DFT results

When the (010) surface of Fe2Pt3Al [Cmmm] (17.5 Å film) is calculated with hybrid DFT (HSE06), the electronic density of states near the Fermi level (within about 0.2 eV) is 0.235 states/eV per atom, the electron spin polarization in an energy window around EF is -12.59 % and the maximum local spin moment is 3.563 μB.

We ran DFT (r2SCAN) on Zr2TiIr2In3 intermetallic [Amm2] and found that its electronic density of states near the Fermi level (within about 0.2 eV) is 0.325 states/eV per atom.

When a (10-10)-oriented surface of Ag2V3S6Se [P-62m] (4.7 Å thin film) is calculated with DFT (r2SCAN), the electronic density of states near the Fermi level (within about 0.2 eV) is 0.547 states/eV per atom.

We ran DFT (r2SCAN) on a (110)-oriented surface of Sc5Ag4Zn intermetallic [P4/mmm] (4.8 Å thin film) and found that its electronic density of states near the Fermi level (within about 0.2 eV) is 1.192 states/eV per atom.

We ran DFT (PBEsol) on a (101)-oriented surface of niobium cobalt arsenide Nb4CoAs [P4/mcc] (7.8 Å thin film) and found that its electronic density of states near the Fermi level (within about 0.2 eV) is 0.962 states/eV per atom.

We ran HSE12s on a (001)-oriented surface of titanium niobium carbide TiNb4C4 [I4/m] (8.9 Å thin film) (remark: doubtful) and found that its electronic density of states near the Fermi level (within about 0.2 eV) is 0.264 states/eV per atom.

We ran hybrid DFT (HSE06) on a (100) surface slab of YRh2Ga2 intermetallic (thickness ≈ 8 Å, indices referred to the ordered cell, Zn substituted for the outermost Ga) and found that its electronic density of states near the Fermi level (within about 0.2 eV) is 0.355 states/eV per atom.

When a (110)-oriented surface of B2 USb (15.6 Å thin film) is calculated with DFT (PBEsol), the electronic density of states near the Fermi level (within about 0.2 eV) is 2.688 states/eV per atom, the electron spin polarization in an energy window around EF is 85.81 % and the maximum local spin moment is 2.461 μB.

When a (001)-oriented surface of tungsten molybdenum silicide WMo2Si6 [Fmmm] (6.8 Å thin film) is calculated with DFT (PBEsol), the electronic density of states near the Fermi level (within about 0.2 eV) is 0.612 states/eV per atom.

When a (100) surface slab of Rh3Sn4 intermetallic (≈12 Å thick, Rh → Ni substitution at the outermost Rh sites) is calculated with WC, the electronic density of states near the Fermi level (within about 0.2 eV) is 0.578 states/eV per atom.

We ran DFT (r2SCAN) on a (11-20)-oriented surface of Co5Cu2 intermetallic [R-3m] (6.2 Å thin film) and found that its electronic density of states near the Fermi level (within about 0.2 eV) is 0.672 states/eV per atom, its electron spin polarization in an energy window around EF is -58.34 % and its maximum local spin moment is 2.102 μB.

When a (101)-oriented surface of W3MoCr2 intermetallic [P4/mmm] (11.6 Å thin film) is calculated with BLYP, the electronic density of states near the Fermi level (within about 0.2 eV) is 0.939 states/eV per atom.

We ran SCAN+rVV10 on a (100)-oriented surface of lanthanum platinum gold silicide LaPtAuSi2 [P4/nmm] (10.8 Å thin film) and found that its electronic density of states near the Fermi level (within about 0.2 eV) is 0.470 states/eV per atom.

We ran DFT (PBEsol) on a (110)-oriented surface of Sc5Pt4Ga intermetallic [P4/mmm] (7.0 Å thin film) (remark: doubtful) and found that its electronic density of states near the Fermi level (within about 0.2 eV) is 0.637 states/eV per atom.

We ran DFT (r2SCAN) on a (010)-oriented surface of Ag2Nb3Se6Te [Amm2] (15.2 Å thin film) and found that its electronic density of states near the Fermi level (within about 0.2 eV) is 0.224 states/eV per atom.

When a (10-10)-oriented surface of C14 CeOs2 [P6_3/mmc] (9.2 Å thin film) is calculated with DFT (r2SCAN), the electronic density of states near the Fermi level (within about 0.2 eV) is 1.929 states/eV per atom.

When a (110)-oriented surface of Hf8C2N3 [C2/m] (11.0 Å thin film) is calculated with hybrid DFT (HSE06), the electronic density of states near the Fermi level (within about 0.2 eV) is 0.457 states/eV per atom.

When Mg2Rh3In intermetallic [P4/mmm] is calculated with DFT (LDA), the electronic density of states near the Fermi level (within about 0.2 eV) is 0.468 states/eV per atom.

When a (010)-oriented surface of zirconium molybdenum silicide Zr2Mo3Si4 [P2_1/c] (13.4 Å thin film) is calculated with hybrid DFT (HSE06), the electronic density of states near the Fermi level (within about 0.2 eV) is 0.426 states/eV per atom.

When a (010)-oriented surface of Y6SbTe3S2 [C2/m] (6.2 Å thin film) is calculated with HISS, the electronic density of states near the Fermi level (within about 0.2 eV) is 0.514 states/eV per atom.

We ran DFT (r2SCAN) on the (001) surface of PtPd6Au2 [C2/m] (15.8 Å film) and found that its electronic density of states near the Fermi level (within about 0.2 eV) is 1.572 states/eV per atom.

When the uranium silver thallium selenide UAg2Tl2Se4 [C2/m] is calculated with BEEF-vdW, the electronic density of states near the Fermi level (within about 0.2 eV) is 0.393 states/eV per atom, the electron spin polarization in an energy window around EF is 99.82 % and the maximum local spin moment is 2.137 μB.

When a (10-10)-oriented surface of YbAuIn intermetallic [P-62m] (20.2 Å thin film) is calculated with EV93 (remark: doubtful), the electronic density of states near the Fermi level (within about 0.2 eV) is 0.466 states/eV per atom.

When the (10-10) surface of LaScNi2Ga2 [P-3m1] (11.0 Å film) is calculated with DFT (r2SCAN), the electronic density of states near the Fermi level (within about 0.2 eV) is 0.812 states/eV per atom.

We ran AM05 on Ba2Pt3 intermetallic [Cmce] and found that its electronic density of states near the Fermi level (within about 0.2 eV) is 0.318 states/eV per atom.

We ran hybrid DFT (HSE06) on Nb2VSi2 [P4/mbm] and found that its electronic density of states near the Fermi level (within about 0.2 eV) is 0.461 states/eV per atom.

When a (001)-oriented surface of niobium rhodium arsenide NbRhAs2 [Pnma] (12.7 Å thin film) is calculated with r²SCAN+SOC, the electronic density of states near the Fermi level (within about 0.2 eV) is 0.583 states/eV per atom.

We ran DFT (r2SCAN) on a (11-20)-oriented surface of zirconium chromium aluminum carbide ZrCrAlC [P-6m2] (6.1 Å thin film) and found that its electronic density of states near the Fermi level (within about 0.2 eV) is 0.559 states/eV per atom, its electron spin polarization in an energy window around EF is 29.47 % and its maximum local spin moment is 2.372 μB.

We ran DFT (r2SCAN) on a (100)-oriented surface of YPt2Cu2 intermetallic [I4/mmm] (5.6 Å thin film) (remark: doubtful) and found that its electronic density of states near the Fermi level (within about 0.2 eV) is 0.299 states/eV per atom.

When Ag7Cu3 intermetallic [P4/mmm] is calculated with TASK, the electronic density of states near the Fermi level (within about 0.2 eV) is 0.260 states/eV per atom.

We ran r²SCAN+SOC on the (11-20) surface of HfTi2C2 [R-3m] (4.7 Å film) and found that its electronic density of states near the Fermi level (within about 0.2 eV) is 0.712 states/eV per atom.

When a (100) surface slab of Ti2Pt intermetallic (around 8 Å in thickness) is calculated with DFT (r2SCAN), the electronic density of states near the Fermi level (within about 0.2 eV) is 1.035 states/eV per atom.